| compound | system | theory | remark | calculated mean energy of the lowest majority-spin V d level in the gap (above the valence band edge) [eV] | calculated bottom of the lowest majority-spin V d level in the gap (above the valence band edge) [eV] | calculated top of the lowest majority-spin V d level in the gap (above the valence band edge) [eV] | filling of the lowest majority-spin V d level in the gap [%] | share on V of the lowest majority-spin V d level in the gap [%] |
|---|---|---|---|---|---|---|---|---|
| HfS2 (P-3m1) with V on 4.17% of the Hf sites (6.2×10²⁰ cm⁻³) | bulk layered crystal, periodic array of neutral dopants, at the undoped r2SCAN+rVV10 lattice, no spin-orbit coupling | r²SCAN on r²SCAN+rVV10 geometries | not checked against measurements | 0.12 | 0.05 | 0.19 | 51 | 70 |